Calculated properties

Q: What does MS1 give for Hg3PbS4 [P-43m]?
A: The directional harmonic mean hole mass ⟨1/m$_h$*⟩⁻¹ is 1.447 m₀.